First-principles data

## Ir-Ni compound Ir$_{3}$Ni (space group P$\bar{6}$m2), (11$\bar{2}$0) face, 5.4-Å-thick slab
r²SCAN results
E$_{surf}$: 3.0 J/m²

## Sr-Pt-In compound Sr$_{2}$Pt$_{2}$In (space group C2/c), (010) face, 8.9-Å-thick slab
r²SCAN results
calculated band-gap energy: 0.0 eV

## La-Ag-In compound La$_{2}$AgIn$_{3}$ (space group P3m1), (11$\bar{2}$0) face, 4.9-Å-thick slab
r²SCAN results
average nearest-neighbor distance ⟨d$_{NN}$⟩: 3.002 Å
geometric slab thickness excluding atomic radii: 2.904 Å
separation of the closest pair of atoms: 2.895 Å

## Ni-Au-In compound Ni$_{2}$AuIn (space group P6mm)
r²SCAN results
formation energy: 0.0 eV atom⁻¹

## Pd$_{3}$PtGe$_{2}$ (palladium platinum germanide) (space group C2/c), Sb$_{Ge}$ center, 1 of 8 replaced
PET-OMAD-S (machine-learned potential) results
energy of substitution: 0.3 eV

## La$_{2}$Ni$_{3}$P$_{4}$ (lanthanum nickel phosphide) (space group P$\bar{4}$m2), V$_{Ni}^{0}$ center (site 2 of 3), supercell of 36 atoms
HSE results
density of states within about 0.4 eV of the Fermi energy: 0.294 states/eV per atom

## Sr-Ir-In compound SrIrIn$_{2}$, slab model of the (001) surface, slab thickness of about 8 Å
r²SCAN results
electron work function: 3.8 eV

## Hf2Sn (space group I4/mcm), (101) surface, 12.9 Å film
HLE17 results
calculated band-gap energy: 0.0 eV

## ordered Cd$_{0.25}$Hg$_{0.75}$Se$_{0.25}$Te$_{0.75}$ (space group R3m), Br$_{Te}$ center, 1 of 12 replaced
HSE results
calculated largest energy gap near the Fermi level: 0.366 eV
calculated E$_{gap}$ (HOMO-LUMO): 0.000 eV

## KPtF6 (space group R-3), (11-20) surface, 7.4 Å film
N12 results
density of states within about 0.2 eV of the Fermi energy: 1.557 states/eV per atom

## ordered In$_{0.5}$GaAl$_{0.5}$O$_{3}$ (100) surface (space group C2/c), 9.3-Å-thick slab
sX-LDA results
calculated band-gap energy: 4.0 eV

## ordered SrMg$_{0.5}$Zn$_{0.5}$ (space group R3m)
r²SCAN results
formation energy: -0.1 eV atom⁻¹

## Cd$_{2}$HgO$_{3}$ (cadmium mercury oxide) (space group Cc)
r2SCAN+D3(BJ) results
remark: doubtful
harmonic average of the effective mass of holes over crystal directions: 1.175 m_e

## Ta-Ru-Al compound Ta$_{2}$RuAl$_{3}$ (space group P6$_{3}$/mmc), Ta$_{Ru}^{0}$ center, 36-atom cell, μ$_{i}$ = μ$_{i}$(pure element)
HSE results
remark: doubtful: it includes the strain energy of another functional's geometry
E$_{form}$: 2.1 eV

## OsTe2 (space group Pnnm), (010) surface, 12.8 Å film
HSE results
remark: doubtful: it includes the strain energy of another functional's geometry
E$_{surf}$: 1.2 J/m²

## CaBi$_{2}$O$_{6}$ (calcium bismuth oxide) (space group P$\bar{3}$1m), He$_{i}^{0}$ center, 27-atom cell, μ$_{i}$ = μ$_{i}$(pure element)
LDA results
remark: doubtful: it includes the strain energy of another functional's geometry
E$_{form}$: 0.5 eV

## WSnS$_{4}$ (tungsten tin sulfide), atomically thin sheet
BLYP results
electron work function: 5.7 eV

## CoAlSi (cobalt aluminum silicide) (space group F$\bar{4}$3m), Co$_{Al}^{0}$ center, 24-atom cell, μ$_{i}$ = μ$_{i}$(pure element)
GGA-PBEsol results
E$_{form}$: 0.5 eV

## La-Ag-Sn compound La$_{5}$Ag$_{2}$Sn (space group I4/mcm), Lu$_{La}$ center (12-fold site), 1 of 20 replaced
r²SCAN results
unit-cell edge length a: 8.528 Å
unit cell dimension c: 13.66 Å
mean dopant-site bond length (CN = 12): 3.530 Å
per-atom volume change ΔV/V$_{0}$: -0.871 %

## FeSSe (space group P2$_{1}$/c), P$_{S}$ center, 1 of 8 replaced
SCAN+rVV10 results
remark: doubtful: it includes the strain energy of another functional's geometry
energy of substitution: 0.7 eV

## Sc-Ru-Ga compound ScRu$_{2}$Ga$_{2}$ (space group P4/mbm)
r²SCAN results
formation energy: -0.5 eV atom⁻¹

## HgGaSbTe (space group R3m), (11-20) surface, 6.6 Å film
r²SCAN results
CBM depth below vacuum: 4.6 eV

## fluorite O$_{2}$Pu, Cl$_{O}$ center, 1 of 16 replaced
HSE results
remark: doubtful: the cells may be in different spin or electronic states, so their differences needn't come from the stated change
density of states within about 0.4 eV of the Fermi energy: 0.359 states/eV per atom
largest on-site spin moment: 3.820 μB

## bulk Janus 2H-MoSSe
LDA results
harmonic average of the effective mass of holes over crystal directions: 0.838 m_e

## Br$_{2}$Cl$_{4}$Cs$_{2}$Ir (100) surface (space group I4/mmm), 14.8-Å-thick slab
r²SCAN results
VBM depth below vacuum: 6.3 eV

## ordered Sc$_{0.5}$In$_{0.5}$N (space group Pmmm), V$_{In}^{0}$ center (site 1 of 2), 24-atom cell, μ$_{i}$ = μ$_{i}$(pure element)
GGA-PBEsol results
remark: doubtful
E$_{form}$: 4.7 eV

## Ru3Co5Si8 (space group R3), Ir substituting for Co (next to 7 Si), 1 in 10
GGA-PBEsol results
remark: doubtful
M$_{tot}$ per cell: 1.847 μB

## Nb-Co-Ni compound Nb$_{4}$Co$_{5}$Ni$_{3}$ (space group Pm)
GGA-PBEsol results
formation energy: -0.2 eV atom⁻¹

## Ta-Ni compound TaNi$_{3}$ (space group P6$_{3}$/mmc), V$_{Ta}^{0}$ center, 24-atom supercell, Ni-rich conditions
LDA results
remark: doubtful: it includes the strain energy of another functional's geometry
E$_{form}$: 1.7 eV

## CaAg3In (space group I4mm), (100) surface, 4.1 Å film
HSE results
electron work function: 3.4 eV

## Ti-Mn-Ir-Al compound TiMn$_{3}$Ir$_{2}$Al$_{2}$ (space group P$\bar{4}$m2)
AM05 results
remark: doubtful
density of states within about 0.4 eV of the Fermi energy: 0.591 states/eV per atom
spin polarization near the Fermi level: 76.05 %
largest on-site spin moment: 2.749 μB

## La4BiAs2Te (space group P2/m), neutral Bi-on-Te antisite, 32-atom cell
HSE results
density of states within about 0.4 eV of the Fermi energy: 0.245 states/eV per atom